Simulation summary

formula  symmetry  method  remark  ΔE_f [eV per atom]
TiNbF6  Fm-3m  DFT-PBEsol  -  -2.99
SrC6  R-3m  vdW-DF3-opt1  -  -0.14
orthorhombic InZn2NO2  Cmc2_1  r2SCAN+rVV10  -  -1.13
rhombohedral Mg2GeZn2O5  R3m  DFT-r2SCAN  -  -1.85
Li3TaSe2Te2  Cmm2  DFT-HSE06  -  -0.98
orthorhombic Ga2InP2Sb  Imm2  DFT (LDA)  -  -0.19
monoclinic PbTl2I3Cl  Cm  SevenNet-0 (machine-learned potential)  doubtful: it relaxed to a cell whose proportions differ from the given one's by over 8%  -0.89
Be2Zn3S5  R3m  TM  doubtful: it includes the strain energy of another functional's geometry  -0.86
cubic InZnNiTi  F-43m  SCAN  doubtful: it includes the strain energy of another functional's geometry  -0.26
tetragonal Cu3GeS4  I-42m  DFT-PBEsol  -  -0.38
tetragonal AlPt2TiSr  I-4m2  rSCAN  doubtful: it includes the strain energy of another functional's geometry  -0.93
rhombohedral Hf2MgC  R3m  DFT-HSE06  doubtful: it includes the strain energy of another functional's geometry  -0.53
tetragonal Cu3ScMg2  P4/mmm  DFT-HSE06  -  -0.15
orthorhombic Ga3In2P3Te2Se  Pmm2  DFT-HSE06  doubtful: it includes the strain energy of another functional's geometry  -0.43
monoclinic SbSAt  P2_1/m  DFT-r2SCAN  -  -0.43
tetragonal GaBa3O5  I4/mcm  DFT-PBEsol  -  -2.36
monoclinic Cd3SbBr2Cl  Pm  SCAN  doubtful: it includes the strain energy of another functional's geometry  -0.74
orthorhombic Au3AgLa  Imm2  PET-OMat-S (machine-learned potential)  -  -0.53
tetragonal Mo2TiSb  P4_2/mmc  SevenNet-0 (machine-learned potential)  -  -0.28
B5N3As2  Imm2  DFT-r2SCAN  -  -0.27
TiW2Sn  Ama2  SevenNet-0 (machine-learned potential)  -  -0.14
cubic PdSr3Ba  Pm-3m  DFT-r2SCAN  -  -0.28
NbZrCu2  P4mm  MS-B86bl  -  0.01
hexagonal Al3PdRh2Zr3  P-62m  DFT (LDA)  -  -0.87